Simulation summary

[HSE06 ΔSCF on r²SCAN+rVV10 geometries] wurtzite (B4) ZnO with a bare (10-10) surface, Cl atom (bonded to 2 Zn of the surface; Cl-surface Zn 2.20 to 2.52 Å) of the adsorbed product of the step TiCl3* → TiCl2* + Cl* (earlier: TiCl4 dissociates at its bond to Cl), adsorption density 0.75 nm⁻² (remark: its lab check passed, but had no case like this; the product may have lower forms): Cl 2p3/2 binding energy (referenced to the vacuum level of the adsorbate-free surface, calibrated to one measured line) = 203.89 eV
[r²SCAN ΔSCF on r²SCAN+rVV10 geometries] fluorinated monoclinic HfO2(001), with 7.6 bridging F per nm², Cl atom (bonded to B; one of 2 alike) of intact adsorbed BCl3, coverage 0.95 per nm² (remark: its lab check passed, but had no case like this; one of several forms of this termination; the surface is metastable, as it has a lower form; partly dissociated, with a bond stretched by over 18%): Cl 2p3/2 binding energy (referenced to the vacuum level of the adsorbate-free surface, calibrated to one measured line) = 204.30 eV
[PBEsol ΔSCF on r²SCAN+rVV10 geometries] bare AlN(10-10) surface, Cl atom (in Cl4Ta; bonded to Ta, and to Al of the surface; one of 3 alike) of reacted TaCl5 (split into Cl4Ta (on Al and N) and Cl (on Al)), adsorption density 1.08 nm⁻² (remark: its lab check passed, but had no case like this; other products may be lower): Cl 2p3/2 binding energy (referenced to the vacuum level of the adsorbate-free surface, calibrated to one measured line) = 204.60 eV
[r²SCAN ΔSCF on r²SCAN+rVV10 geometries] bare (010) face of beta-Ga2O3, Cl atom (in Cl2HSi; bonded to Si) of reacted SiHCl3 (split into Cl2HSi (on Ga and O) and Cl (on Ga)), adsorption density 0.73 nm⁻² (remark: its lab check passed, but had no case like this; the surface is metastable, as it has a lower form; other products may be lower): Cl 2p3/2 binding energy (referenced to the vacuum level of the adsorbate-free surface, calibrated to one measured line) = 206.41 eV
[PBEsol ΔSCF on r²SCAN+rVV10 geometries] bare α-Al2O3(0001), Cl atom (bonded to Al of the surface; one of 2 alike) of reacted SiCl2 (split into Si (on O) and 2 × Cl (on Al)), coverage 0.73 per nm² (remark: its lab check passed, but had no case like this; other products may be lower): Cl 2p3/2 binding energy (referenced to the vacuum level of the adsorbate-free surface, calibrated to one measured line) = 203.04 eV
[r²SCAN ΔSCF on r²SCAN+rVV10 geometries] siloxane-bridged α-quartz SiO2(0001), bare, Cl atom (bonded to Si of the surface) of the adsorbed product of the step HfCl4 → HfCl3* + Cl*, adsorption density 0.70 nm⁻² (remark: its lab check passed, but had no case like this; the product may have lower forms): Cl 2p3/2 binding energy (referenced to the vacuum level of the adsorbate-free surface, calibrated to one measured line) = 205.62 eV
[PBEsol ΔSCF on r²SCAN+rVV10 geometries] clean bixbyite In2O3(111) surface, Cl atom (in Cl3Zr; bonded to Zr, and to In of the surface; one of 2 alike) of reacted ZrCl4 (split into Cl3Zr (on In and O) and Cl (on In)), adsorption density 0.56 nm⁻² (remark: its lab check passed, but had no case like this; other products may be lower): Cl 2p3/2 binding energy (referenced to the vacuum level of the adsorbate-free surface, calibrated to one measured line) = 203.80 eV
[LAK ΔSCF on r²SCAN geometries] monoclinic HfO2(001) between Ti3AlC(001) electrodes, added Cl atom (bonded to 1 Ti at 2.43 Å and 3 Hf at 2.43 to 2.95 Å; 2.2 Å into the monoclinic HfO2(001) from the electrode's outer plane) at Cl on O's site (2.2 Å into the monoclinic HfO2(001) from the electrode's outer plane) in a stack (remark: atoms' shifts narrowly missed their lab check; one small model of the interface; the stack's own moments are left out; the oxide's binding energies are probably too high): Cl 2p3/2 core-electron binding energy (CEBE) from the Fermi level, with one-line calibration to experiment = 200.40 eV
[PBEsol ΔSCF on r²SCAN+rVV10 geometries] Cl-terminated Si(111) (one Cl per top-layer Si atom), surface Cl atom (bonded to C of the adsorbate; 0.8 Å above the adsorbate-free surface's top heavy atom) beside reacted CF2 (turned into CClF2 (with Cl from the slab, on Si)), adsorption density 0.87 nm⁻² (remark: other products may be lower): Cl 2p3/2 binding energy (referenced to the vacuum level of the adsorbate-free surface, calibrated to one measured line) = 205.02 eV
[RPBE ΔSCF on r²SCAN+rVV10 geometries] 0.5 ML O(3-fold hollow)/W(110)-(2×1), Cl atom (in Cl3Hf; bonded to Hf, and to W of the surface) of the adsorbed product of the step HfCl4 → HfCl3* + Cl*, adsorption density 0.88 nm⁻² (remark: its lab check passed, but had no case like this; the product may have lower forms): EB(Cl 2p3/2) (EF = 0, calibrated to one experimental line) = 199.29 eV
[RPBE ΔSCF on r²SCAN+rVV10 geometries] bare (001) surface of C54-TiSi2, Cl atom (in Cl4W; bonded to W, and to Ti of the surface; one of 4 alike) of reacted WCl5 (split into Cl4W (on Si and Ti) and Cl (on Ti)), adsorption density 0.64 nm⁻² (remark: its lab check passed, but had no case like this; the thin slab distorts; the surface is metastable, as it has a lower form; other products may be lower): EB(Cl 2p3/2) (EF = 0, calibrated to one experimental line) = 198.91 eV
[PBEsol ΔSCF on r²SCAN+rVV10 geometries] Si0.5Ge0.5(100)-(2×1), with one H on each dimer atom, Cl atom (bonded to Ta; Cl-Ta 2.34 Å; one of 4 alike) of intact adsorbed TaCl5, coverage 0.82 per nm² (remark: its lab check passed, but had no case like this; one random arrangement of the alloy): Cl 2p3/2 binding energy (referenced to the vacuum level of the adsorbate-free surface, calibrated to one measured line) = 203.62 eV